Computed values

InPt4Gd (F-43m) by r2SCAN => permittivity at 633 nm (ε1) 8.3, permittivity at 633 nm (ε2) 28
CoHfGe (Pnma) by r2SCAN => states at the Fermi level 0.41 per eV per atom
Rh2NiFe (I-4m2) by r2SCAN => mean interband ε2 from 800 to 2500 nm 59
BiSrAs (P21/m) by r2SCAN+rVV10 => elastic constant (C11) 86.1 GPa, elastic constant (C12) 40.9 GPa, elastic constant (C13) 26.7 GPa, elastic constant (C22) 71.3 GPa, elastic constant (C23) 7.4 GPa, elastic constant (C33) 60.4 GPa
Th2KSe6 (Immm) by r2SCAN+rVV10 => quadrupole coupling size (Th) 891 MHz, highest NQR line (Th) 265 MHz
KBa2ReO6 (P21/c) by r2SCAN => energy above hull 0.0 meV/atom, cohesive energy 5.43 eV/atom, density 6.07 g/cm³, formation energy with spin-orbit coupling -2.468 eV/atom
Ga2LiNaCl8 (I-4m2) by r2SCAN+rVV10 => electrons per atom (filled shells, Ga 4s) 0.8, band centre from the valence band top (filled shells, Ga 4s) -7.63 eV, electrons per atom (filled shells, Ga 4p) 1.5, electrons per atom (filled shells, Cl 3p) 5.5, band centre from the valence band top (filled shells, Cl 3p) -1.21 eV
Sn3SbAs2 (Fmm2) by r2SCAN+rVV10 => mean interband ε2 from 800 to 2500 nm 16
TiInCoTe3 (P21/m) by r2SCAN+rVV10 => distance to the next valence band of its spin 0.06 eV
VIn2O5 (Pna21) by r2SCAN+U => mean spins with what they induce (V) 1 μB
AgCu7 (P-1) by r2SCAN => mean Bader basin volume (Cu) 11.8 Å³, mean Bader basin volume (Ag) 15.2 Å³
GaInCa2 (P4/mmm) by r2SCAN => unscreened plasma energy of free electrons 6.51 eV, lowest plasmon 10.93 eV, plasmonic quality −ε1/ε2 at 633 nm 1.2, sunlight absorbed by an opaque piece 31 %, daylight through a 10 nm film 42 %, width of hyperbolic range 0.00 eV
BaSrGaSi (Amm2) by r2SCAN => mean Bader charge (Ba) 1.14 e, mean Bader charge (Sr) 1.31 e, mean Bader charge (Ga) -1.03 e, mean Bader charge (Si) -1.42 e
AuRuLa2 (P4/mmm) by r2SCAN => volume 24.5 Å³ per atom
Sr2LiRbBr6 (R3) by r2SCAN+rVV10 shifted to the HSE06 gap => onset of direct absorption at 1 per μm 5.76 eV, calculated onset above band gap 0.03 eV, onset of direct absorption at 10 per μm 6.57 eV, direct absorption at 589 nm 0.00 per μm, efficiency of an ideal solar cell 0.5 μm thick by direct absorption 0.0 %
AsSeI (P21/c) by r2SCAN+rVV10 => mean Bader charge (As) 0.59 e, mean Bader charge (Se) -0.33 e, mean Bader charge (I) -0.27 e